Simulation summary

Task: estimate the PBE+D4 result for the neutral nitrogen self-interstitial (N<sub>i</sub>) in zincblende aluminum nitride (Al-rich limit, 54-atom supercell) (remark: doubtful: it includes the strain energy of another functional's geometry).
Answer: E<sub>form</sub> 7.69 eV

Task: estimate the rev-vdW-DF2 result for an atomically thin sheet of boron nitride [P-6m2, #187] (5 layers thick).
Answer: electron effective mass 0.54 m₀

Task: estimate the SevenNet-l3i5 (machine-learned potential) result for intermetallic Ti<sub>3</sub>MoCo<sub>8</sub> [P-4m2, #115].
Answer: average volume per atom 12.2 Å3/atom

Q: What does GGA-PBEsol give for the (110) surface of cubic BAs [F-43m] (5.1 Å film) (remark: doubtful)?
A: The E<sub>vac</sub> − E<sub>F</sub> is 5.56 eV.